Calculated properties

Pb3CaI8, 2D sheet
functional: HSE06@PBE
E_vac − E_CBM: 3.54 eV

HfMgSi2O7 (C2), +3% [010] uniaxial strain, lateral dimensions fixed
functional: MACE-MPA-0 (machine-learned potential)
strain energy: 7.563 meV/atom
σ (uniaxial, tension positive): 6.731 GPa

V3AlC2 (P63/mmc)
functional: optB88-vdW
remark: doubtful: it includes the strain energy of another functional's geometry
formation energy per atom: -0.63 eV atom⁻¹

Si7C (P-43m)
functional: GFN1-xTB (tight binding)
Poisson's ratio (Voigt–Reuss–Hill average): 0.288
empirical-model Hv: 7.889 GPa
aggregate compressional wave velocity V_P: 8.750 km/s
polycrystalline shear wave velocity: 4.775 km/s
Debye temperature from elastic constants: 595.2 K